Simulation summary

- CePt2Si (space group Cmcm): r²SCAN net spin moment 0.00 μB/atom